## the gas-phase reaction Ta(NtBu)(OiPr)3 → Ta(NtBu)H(OiPr)2 + Me2CO
PBE0-D3(BJ) results
absolute value of the TS imaginary frequency: 198 1/cm
r‡(C···H), breaking: 1.875 Å
r‡(Ta···O), breaking: 2.275 Å
Ta···H separation in the TS structure for the nascent bond: 1.835 Å

## Σ5 (430)/(100)[001] asymmetric tilt grain boundary in bcc Ta
PBEsol + Landauer transport results
remark: the same calculation in r2SCAN missed its lab check
area-specific resistance: 0.722 fΩ m²
mean probability of electron backscattering into the (430) grain for incidence from that grain: 55.8 %
mean probability of electron backscattering into the (100) grain for incidence from that grain: 57.0 %
area-normalised Landauer conductance, G/A: 0.7810 ×10¹⁵ S/m²

## amorphous In-Ga-Zn oxide (In:Ga:Zn = 1:3:2), O vacancy (charge +1; the missing O was bonded to 2 Ga and 2 Zn; nearest metals Zn at 1.4 Å, Ga at 1.8 Å, Zn at 2.3 Å, Ga at 2.3 Å and Ga at 3.4 Å)
LAK on r²SCAN geometries results
remark: not checked against measurements; a learned potential made the glass; this form is never the stable one in HSE06
rms EPR linewidth ΔB_rms (whole pattern, In, Ga and H hyperfine structure): 95.3 mT
standard deviation of the full EPR spectrum due to In, Ga and H hyperfine splittings excluding the largest-contributing nucleus: 4.8 mT
PR_spin (fraction of cell, ≈170 atoms): 0.039

## Mo (110), bare, reaction Hf(NMe2)4 → C8H23HfN4* + H* (by C-H scission; Hf(NMe2)4 = tetrakis(dimethylamido)hafnium) at a full inhibitor layer of butanal (bound by butanal → C4H7O* + ½ H2; 5.9 per nm²), 1.54 nm² cell
r²SCAN+rVV10 results
remark: not checked against measurements; a higher saddle may lie on the way
ΔE_TS (vs. separated reactants): 2.41 eV
activation barrier relative to the adsorbed state: 3.02 eV
ΔE_TS, inhibited minus uninhibited surface, each at its best site: 5.66 eV